amorphous Si₃₆F₈O₆₈ representing fluorosilicate glass (SiOF) with 7 at.% F, reaction Si-F + HBr → Si-Br + HF of one molecule with one Si-F bond, at one typical bond of length 1.58 Å, where the Si under attack is bound to F at 1.58 Å and three O at 1.60, 1.60 and 1.63 Å, and the departing F to 1 Si
functional: r2SCAN+rVV10
remark: not checked against measurements; the glass is a bond-switching model
E(pre-reaction complex) − E(empty glass) − E(free molecule): -0.15 eV

substitutional Sb at the Mo site 0.6 Å below the Si-terminated Mo₃Si(110) surface, Sb displaced from the lattice site after relaxation
functional: RPBE on rescaled rev-vdW-DF2 geometries
remark: the same calculation in rev-vdW-DF2 missed its lab check on pure metals
substitution energy of Sb for Mo (Sb referenced to gas-phase SbH₃ minus 3/2 H₂, Mo to solid Mo): -0.41 eV
segregation energy relative to the equivalent site 4.1 Å below the surface (negative if this site is favored): -2.41 eV

intermediate in the aqueous cleavage of the Si-O bond of Si(OH)2-O in the ring Si(OH)2O(SiH2O)3 (a cluster model of SiO2) by F⁻, 3 further explicit waters, etchant at 1 mol/L, associative path; at this point: adduct
functional: B3LYP-D4/C-PCM
Si-O bond distance (bond to the leaving group): 1.677 Å
new Si–F bond length: 1.796 Å
angle between the newly bound group and the leaving group at the reaction center: 87 °

the gas-phase reaction HfCl(OMe)3 → Hf(OMe)3 + Cl
functional: PBE0-D3(BJ)
remark: not checked against measurements
bond strength as the dissociation enthalpy at T = 298 K: 512.4 kJ mol⁻¹
reaction entropy change at 298 K, 1 bar: 171 J/(mol K)